Q: What does r2SCAN+U+rVV10 give for Rb2MnGeBr6 (Fm-3m)?
A: The electron effective mass is 0.36 electron masses.

Task: estimate the r2SCAN + spin-orbit coupling result for Rb5O2Br (Cmcm).
Answer: valence spin splitting 0.00 meV, valence spin splitting coefficient α 0.00 eV Å, conduction spin splitting 0.00 meV and conduction spin splitting coefficient α 0.00 eV Å

Task: estimate the r2SCAN+rVV10 result for NpCe2Tl3S6 (C2/m).
Answer: electron mass (at 13° from [101]) 7.1 m_e, electron mass (at 9° from [10−1]) 9.3 m_e and electron mass (along b) 10 m_e

Task: estimate the r2SCAN result for Sn2Ba (I4_1/amd).
Answer: interband ε2 (0.5 eV) 28, interband ε2 (0.75 eV) 36, interband ε2 (1 eV) 37, interband ε2 (1.25 eV) 24, interband ε2 (1.5 eV) 14 and interband ε2 (2 eV) 8.5

Q: What does r2SCAN give for NbW6Mo (P4/mmm)?
A: The volume is 16.1 Å³ per atom.

Task: estimate the r2SCAN shifted to the HSE06 gap result for PaRaO3 (Pnma).
Answer: refractive index at long wavelengths 2.05, electronic permittivity 4.21, refractive index at 589 nm 2.19, birefringence at long wavelengths 0.010, birefringence at 589 nm 0.016 and onset of direct absorption at 1 per μm 2.22 eV

Task: estimate the r2SCAN+rVV10 result for SnTlPS4 (Pna2_1).
Answer: field gradient Vzz (Tl) 6.89 ×10²¹ V/m², field gradient's asymmetry (Tl) 0.69, field gradient Vzz (Sn) -7.15 ×10²¹ V/m², field gradient's asymmetry (Sn) 0.30, field gradient Vzz (P) 1.04 ×10²¹ V/m² and field gradient's asymmetry (P) 0.78

Task: estimate the r2SCAN+rVV10 result for bismuth monosulfide (BiS) (P-3m1).
Answer: mean Bader charge (Bi) 0.91 e and mean Bader charge (S) -0.91 e

Q: What does r2SCAN give for AcAgSe2O8 (P-1)?
A: The electrons per atom (filled shells, Ag 4d) is 9.9, the band centre from the valence band top (filled shells, Ag 4d) is -0.61 eV, the electrons per atom (filled shells, Ac 6d) is 1.0, the band centre from the valence band top (filled shells, Ac 6d) is -4.22 eV, the electrons per atom (filled shells, Ac 5f) is 0.4 and the band centre from the valence band top (filled shells, Ac 5f) is -3.63 eV.

Q: What does r2SCAN give for NiSbS (Pmn21)?
A: The shear modulus is 46.6 GPa, the Young's modulus is 120 GPa, the Poisson ratio is 0.29, the density is 6.50 g/cm³, the hydrostatic bulk modulus is 93.8 GPa and the universal anisotropy index is 0.09.
Experiment gives NiSbS (ullmannite, P213) a density of 6.7 g/cm³.

Task: estimate the r2SCAN+U result for Ba2PmMoO6 (C2/m).
Answer: formation energy -3.01 eV per atom

Task: estimate the r2SCAN+rVV10 result for selenium tetrafluoride (SeF4) (P2_12_12_1).
Answer: mean Bader charge (Se) 2.49 e and mean Bader charge (F) -0.62 e

Task: estimate the r2SCAN result for Pd9Hf5P7 (Amm2).
Answer: nearest neighbours (Pd–P) 2.39 Å and nearest neighbours (Hf–P) 2.58 Å

Q: What does HSE06 give for Fe2FrCl6 (C2)?
A: The calculated band gap is 1.73 eV.

Task: estimate the r2SCAN + spin-orbit coupling result for La2Cl3 (C2/m).
Answer: r2SCAN gap with the coupling 0.36 eV

Q: What does r2SCAN+rVV10 give for Cs3Np3SnSe8 (R-3m)?
A: The plasma frequency is 1.42 eV, the rms Fermi velocity is 2.94 ×10⁵ m/s, the resistivity times mean free path is 75.8 ×10⁻¹⁶ Ω m², the lowest plasma frequency is 0.25 eV, the highest plasma frequency is 1.73 eV and the resistivity times mean free path along best axis is 51.2 ×10⁻¹⁶ Ω m².

Task: estimate the r2SCAN result for SnZn2Y6 (Immm).
Answer: volume 27.6 Å³ per atom

Q: What does r2SCAN give for AlPd8Si2 (C2/m)?
A: The width of hyperbolic range is 0.00 eV and the mean interband ε2 from 800 to 2500 nm is 31.

Task: estimate the r2SCAN result for aluminum (Al) (P-62m).
Answer: bulk modulus 86 GPa
When Al (Fm-3m) is measured, the bulk modulus is 70 GPa (typical value).

Task: estimate the r2SCAN+U result for VLuO3 perovskite.
Answer: shear modulus 95.4 GPa, Young's modulus 248 GPa, Poisson ratio 0.30, density 8.31 g/cm³, hydrostatic bulk modulus 202 GPa and universal anisotropy index 0.10

Q: What does r2SCAN+U+rVV10 give for Cr2MgF12 (P-1)?
A: The magnetic moment is 0.13 μB per atom.

Task: estimate the r2SCAN result for BeSe (P42/mnm).
Answer: electrons per atom (filled shells, Se 4p) 4.4 and band centre from the valence band top (filled shells, Se 4p) -2.73 eV

Q: What does r2SCAN give for AuCoMn2 (P4/mmm)?
A: The field gradient Vzz (Mn) is 1.18 ×10²¹ V/m², the field gradient's asymmetry (Mn) is 0.00, the quadrupole coupling size (Mn) is 9.39 MHz, the highest NQR line (Mn) is 2.82 MHz, the field gradient Vzz (Co) is 2.82 ×10²¹ V/m² and the field gradient's asymmetry (Co) is 0.00.

Q: What does r2SCAN give for PtNi3O (Pm-3m)?
A: The reflectance (450 nm) is 49 %, the reflectance (550 nm) is 57 %, the reflectance (633 nm) is 60 % and the reflectance (650 nm) is 61 %.